C8H7BrN2 (space group P21/c) by r2SCAN+rVV10 -> distance between the nearest carbon and hydrogen atoms 1.08 angstrom, distance between the nearest carbon and nitrogen atoms 1.33 angstrom, nearest-neighbour C–C distance 1.36 angstrom, distance between the nearest carbon and bromine atoms 1.89 angstrom
NaGaO2 (space group Pna21) by r²SCAN -> linear pressure coefficient of E_g 35.2 meV/GPa, calculated dE_g/d ln V -2.77 eV, calculated logarithmic volume derivative of the minimum direct bandgap -2.77 eV, bulk modulus 78.8 GPa